Simulation summary

Crystal  Case  Method  Remark  Result
CH2N adsorbed on the Mo (321) facet  -  RPBE//rev-vdW-DF2  the same calculation in rev-vdW-DF2 missed its lab check  E_form (ref. CH4(g), NH3(g), H2(g)) 0.61 eV
amorphous InGaZnO4 with 6.9 OH per nm²  reaction O-H* + SiH3(NiPr2) → O-SiH3* + HNiPr2 (first ligand exchange), 1.16 nm² cell  RPBE//r2SCAN+rVV10  not checked against measurements; one patch of a glass that a learned potential made  adsorption energy prior to reaction, negative for binding 0.57 eV; reaction energy from separated reactants to separated products -0.62 eV; best-site reaction energy including product desorption, from separated reactants to separated products (best of the sites found) -0.71 eV
pristine RuAl(110)  surface Ru atom (bonded to 6 Al and 4 Ru, and to O of the adsorbate; 0.1 Å above the adsorbate-free surface's top heavy atom) beside intact adsorbed MeOH, adsorbed at an areal density of 1.00/nm²  r2SCAN+rVV10  -  minimum Ru–Al bond length 2.58 angstrom; longest Ru-Al bond distance 2.64 angstrom; smallest bonded Ru–Ru distance 3.00 angstrom; length of the longest ruthenium–ruthenium bond 3.04 angstrom; surface–adsorbate Ru–O bond length 2.26 angstrom
Mg and Ta co-doped wurtzite AlN (25% and 12.5% of cation sites, respectively)  (0001)-oriented film at -1% biaxial strain, single Al30Mg12Ta6N48 special quasirandom structure  r²SCAN  the same calculation in r2SCAN+rVV10 missed its lab check  squared thickness-mode coupling factor k_t² 10.0 %